Simulation summary

Q: What does LDA on r²SCAN+rVV10 geometries give for a vacuum-separated HfO2 (011) slab containing 8 cation planes and constructed from the non-centrosymmetric orthorhombic structure (space group Pca2_1) (polar axis [001], adsorbed species: NH2⁻ (positive face) and H⁺ (negative face), 1 each per 37 Å²) (remark: not checked against measurements; rough, as the bare film leaves this phase)?
A: The energy of reaction of the pristine film with NH3, per charge pair formed on its faces (negative if exothermic) is -0.815 eV.

Task: estimate the one-shot HSE06 on r²SCAN+rVV10 orbitals and geometries result for a vacuum-separated ZrO2 (001) slab containing 2 cation planes and constructed from the non-centrosymmetric orthorhombic structure (space group Pca2_1) (polar axis ∥ c, H2O coverage of 2 per 27 Å² cell on each face, face signs from as-cut P) (remark: the same calculation in r2SCAN+rVV10 missed its lab check; the film left that phase as it relaxed, and what it became depends on the search; rough, as the bare film leaves this phase).
Answer: integral adsorption energy per H2O, starting from the uncovered film (negative for exothermic uptake) -1.069 eV

Q: What does LDA on r²SCAN+rVV10 geometries give for a free-standing (001) film of 6 cation layers cut from polar orthorhombic (Pca21) Hf0.5Zr0.5O2 (polar axis c, Hf and Zr in alternate planes, with 1 × (O added as a peroxide) on each face per 26 Å² cell, faces named by its polarization as cut) (remark: not checked against measurements; the film left that phase as it relaxed, and what it became depends on the search; rough, as the bare film leaves this phase)?
A: The peroxide formation energy per added O, referenced to the clean slab and O2 (negative = exothermic) is -0.588 eV.